Calculated properties

Compound, Case, Functional, Remark, Result
(100) silicon with a 2×1 dimer reconstruction and every dimer atom singly H-terminated, "etch step (*O)(*Si)(*SiH)SiF + HF(g) → (*Si)(*SiH)SiF2···*OH (HF adding across the Si-O back bond; O inserted in one of its back bonds), 1.18 nm² cell", HSE06-D3(BJ)//r2SCAN+rVV10 with a CCSD(T) cluster correction, not checked against measurements, adsorption energy before reaction (negative if bound) -0.33 eV; reaction energy (from the separated reactants to the product) 0.59 eV
two-atom system of uncharged Ar and Cd in free space, "lowest electronic state found, spin-unrestricted", scalar-relativistic r2SCAN, "spin-contaminated, so the true ground state's may differ", net number of unpaired spins (0.4 Å apart) 0.00